First-principles data

When the reaction Zr* + 4 F* + Zn(C2H5)2(g) → Zr vacancy + ZrF3(C2H5)(g) + ZnF(C2H5)(g) at a top Zr atom (originally bonded to 6 F) on ZrF4(-111) in the β phase (1.80 nm^2 surface supercell) is calculated with RPBE//r2SCAN+rVV10 (remark: r2SCAN+rVV10 missed its lab check on which materials etch), the overall reaction energy per atom removed is 1.66 eV. We ran HSE06-D3(BJ)//r2SCAN+rVV10 on the reaction Hf* + 4 Htfac(g) → Hf vacancy holding 4 H + Hf(tfac)4(g) (tfac = trifluoroacetylacetonate) at a top Hf atom (originally bonded to 6 O) on bare (-111) surface of monoclinic HfO2 (1.31 nm^2 surface supercell) (remark: r2SCAN+rVV10 missed its lab check on which materials etch) and found that its overall reaction energy per atom removed is -2.31 eV.